SiClCH2CHCH2 adsorbate on IrSi(011) with Si termination, indexed with axes b < a < c | rev-vdW-DF2 | Bader net charge Q_ads 0.00 e | work-function difference between the surface with and without the adsorbate, one adsorbate per 1.57 nm² -0.20 eV | ω_max of the adsorbate (harmonic) 3005 cm-1
O-site vacancy in amorphous quaternary In–Ga–Zn–O, In:Ga:Zn = 3:1:1 | HSE06 hybrid DFT (remark: a learned potential made the glass; not checked against measurements; the RPA puts such levels lower in energy; some of its traps are shallow in r2SCAN, and may ionise in a larger cell) | standard deviation across samples of the thermodynamic (+2/0) transition level, each charge state at its most stable site 0.23 eV
amorphous SiO2 with 4.1 Si-CH3 per nm², Cl atom (bonded to Si of the surface) of reacted SiCl4 (split into Cl3Si (on O) and Cl (on Si)), coverage 0.69 per nm² | HSE06 ΔSCF on r2SCAN+rVV10 geometries (remark: not checked against measurements; one small patch, and a learned potential made the glass; other products may be lower) | Cl 2p3/2 BE shift (reference: Cl attached to Si in SiCl4 vapor) -1.52 eV
rock-salt MgO with 1 Be for Mg in 16 formula units, (001) film at 0% biaxial strain, space group R3m, pseudocubic axes a ≤ b | DFT (PBEsol) (remark: the same calculation in PBEsol on the r2SCAN+rVV10 structure missed its lab check) | electronic dielectric constant along a 3.20 | clamped-ion permittivity along the b axis 3.20 | high-frequency dielectric constant along c 3.20
4-atom ruthenium nucleus on the clean TaC(100) surface, most stable configuration found, no reaction with the surface | RPBE (remark: the same calculation in r2SCAN+rVV10 missed its lab check; its magnetic state differs between methods) | cluster binding energy per atom vs. separated adatoms on the surface (positive = bound) 0.60 eV | energy required to detach a single atom from the cluster onto the bare surface as an isolated adatom 0.70 eV | per-atom energy with the bulk metal as zero 1.16 eV | binding energy per atom relative to free atoms (positive = bound) 4.82 eV | energy cost of dividing into two surface-bound clusters with 2 and 2 atoms 0.79 eV
zinc and zirconium co-doped zinc blende AlN, 12.5 at.% Zn and 12.5 at.% Zr on the cation sublattice, no applied stress, one SQS realization with cell contents Al36Zn6Zr6N48 | r2SCAN+rVV10 | effective coordination number of aluminum 4.0 | mean Al bond length 1.898 angstrom | effective coordination number of zirconium 4.0 | mean Zr bond length 2.053 angstrom | effective coordination number of zinc 3.9 | mean Zn bond length 2.035 angstrom
otherwise H-covered 4H-SiC(0001) with bilayer steps, reaction CH3* + H* → CH4(g) (recombinative desorption) at two neighbouring atoms of a step's edge (C-CH3 and C-H), 2.62 nm² cell | HSE06-D3(BJ)//r2SCAN+rVV10 (remark: not checked against measurements) | reaction energy ΔE_r to the isolated products 3.27 eV
aqueous Si–O bond cleavage in the low-k SiCOH model cluster Si(CH3)(OH)2–OSiH3 by H2O with the assistance of ethylenediamine, explicit solvation by 3 further H2O, 1 mol dm⁻³ etchant, by an associative mechanism | ωB97M-V/C-PCM//B3LYP-D4 (remark: this method missed its lab check) | Gibbs energy of activation at 25 °C taken as the largest increase from the reactants or any preceding minimum 61.2 kJ mol⁻¹ | base-10 logarithm of the per-bond Eyring rate in s⁻¹ at 25 °C and an etchant concentration of 1 mol L⁻¹ 2.1